Computed values

crystal, space group, system, theory, remark, result
Hf2CoIn, "P4/mmm, No. 123", spins ferromagnetic, RPA@PBEsol, doubtful: it includes the strain energy of another functional's geometry, formation energy from the elements -0.2 eV atom⁻¹
Co2Pt, "P-3m1, No. 164", -1% biaxial strain in the (0001) plane, r²SCAN-L, -, DOS near EF (about ±0.2 eV) 0.800 states/eV per atom; mean Fermi velocity ⟨vF⟩ 4.122 10⁵ m/s; spin polarisation in the vicinity of the Fermi level -60.35 %; largest local spin magnetic moment μ_spin 1.833 μ_B; direction-averaged in-plane stress σip (positive for tension) -4.691 GPa
Mn2Cd5Ga, "Pbam, No. 55", on the lattice of Mn2Zn5Ga, HSE, -, calculated energy gap 0.0 eV
Nb2Co2In, "P4/mbm, No. 127", -, SevenNet-0 (machine-learned potential), -, mean atomic volume 15 Å3/atom